Formula & Symmetry & Theory & Result \\
\hline
chromium tantalum molybdenum oxide (CrTaMoO6) & C2/c, monoclinic & r2SCAN+U & electrons per atom (filled shells, O 2p) 4.9; band centre from the valence band top (filled shells, O 2p) -4.15 eV \\
Sr4Hf3IrO12 & P-1 & r2SCAN & electrons per atom (filled shells, Hf 5d) 1.8; band centre from the Fermi level (filled shells, Hf 5d) -4.53 eV; electrons per atom (filled shells, Ir 5d) 6.7; band centre from the Fermi level (filled shells, Ir 5d) -3.61 eV; electrons per atom (filled shells, O 2p) 5.1; band centre from the Fermi level (filled shells, O 2p) -3.64 eV \\
chromium manganese ruthenium nitride (Cr2MnRuN) & Amm2, orthorhombic & r2SCAN & electrons per atom (filled shells, Cr 3d) 4.9; band centre from the Fermi level (filled shells, Cr 3d) -2.25 eV; electrons per atom (filled shells, Mn 3d) 5.5; band centre from the Fermi level (filled shells, Mn 3d) -2.92 eV; electrons per atom (filled shells, Ru 4d) 7.4; band centre from the Fermi level (filled shells, Ru 4d) -2.21 eV \\
nickel gold nitride (Ni4AuN) & C2/c, monoclinic & r2SCAN & electrons per atom (filled shells, Ni 3d) 8.8; band centre from the Fermi level (filled shells, Ni 3d) -1.82 eV; electrons per atom (filled shells, Au 5d) 9.7; band centre from the Fermi level (filled shells, Au 5d) -4.78 eV; electrons per atom (filled shells, N 2p) 4.2; band centre from the Fermi level (filled shells, N 2p) -7.30 eV \\
Hf2NbMn8Al & P3m1 & r2SCAN & electrons per atom (filled shells, Hf 5d) 3.2; band centre from the Fermi level (filled shells, Hf 5d) -2.17 eV; electrons per atom (filled shells, Nb 4d) 4.4; band centre from the Fermi level (filled shells, Nb 4d) -1.95 eV; electrons per atom (filled shells, Mn 3d) 5.7; band centre from the Fermi level (filled shells, Mn 3d) -2.76 eV \\
Cu5Cr2O10 & P-1 & r2SCAN+U & electrons per atom (filled shells, Cu 3d) 9.2; band centre from the valence band top (filled shells, Cu 3d) -4.02 eV; electrons per atom (filled shells, Cr 3d) 3.9; band centre from the valence band top (filled shells, Cr 3d) -4.64 eV; electrons per atom (filled shells, O 2p) 4.9; band centre from the valence band top (filled shells, O 2p) -4.12 eV \\
intermetallic Fe5ZnGa2 & I4/mmm, tetragonal & r2SCAN & electrons per atom (filled shells, Ga 4p) 2.9; band centre from the Fermi level (filled shells, Ga 4p) -4.03 eV \\
niobium ruthenium silicide (NbRuSi) & Ima2, orthorhombic & r2SCAN & electrons per atom (filled shells, Nb 4d) 4.3; band centre from the Fermi level (filled shells, Nb 4d) -3.10 eV; electrons per atom (filled shells, Ru 4d) 7.4; band centre from the Fermi level (filled shells, Ru 4d) -3.20 eV; electrons per atom (filled shells, Si 3p) 2.8; band centre from the Fermi level (filled shells, Si 3p) -4.24 eV \\